Simulation summary

Task: estimate the DD-r²SCAN result for Cr on Si's site in α-quartz SiO2 [P3221] (in its lowest form at each charge) (remark: the supercell may bias an open shell's anisotropy; not checked against measurements).
Answer: strain derivative of the defect formation energy, dE_f/dε, for biaxial tension in the (001) plane, q = +1, E$_{F}$ at the VBM 8 meV/%, rate of change of the formation energy with uniaxial-stress tensile strain along [100], q = +1, Fermi energy at the valence band edge, lowest value over orientations 1 meV/% and formation energy change per unit tensile strain under [100] uniaxial stress, highest value over orientations, q = +1, E$_{F}$ at the valence band maximum 7 meV/%

Task: estimate the r²SCAN + T-matrix and Boltzmann transport result for a substitutional oxygen impurity in diamond-cubic germanium [Fd$\bar{3}$m] (charge state -1, 1 unpaired electron, off-center O, resembling a vacancy-interstitial pair, phonon-carrier scattering neglected, defect concentration 1×10²⁰ cm⁻³) (remark: this method missed its lab check on dopants that give free carriers; leaves out scattering by the defect's spin or reorientation; rough, as an atom is too loosely held to be harmonic).
Answer: phonon thermal conductivity at 300 K with the defect's mass mismatch but unchanged force constants 52.5 W/(m·K) and κ$_{L}$ (300 K, defect IFC perturbation only) 20.9 W/(m·K)